{"compound": "Bi3Sb3Se3TeS5", "system": "sheet", "method": "LDA", "remark": "doubtful: it includes the strain energy of another functional's geometry", "enthalpy of mixing from the two-dimensional end members BiSbSeTe2 and BiSbSeS2 of the same structure type [meV atom⁻¹]": -2.511}
{"compound": "Bi3S4Sb3Se3Te2", "system": "isolated sheet", "method": "PBE", "remark": "doubtful: it includes the strain energy of another functional's geometry", "enthalpy of mixing from the two-dimensional end members BiSbSeTe2 and BiSbSeS2 of the same structure type [meV atom⁻¹]": 2.034}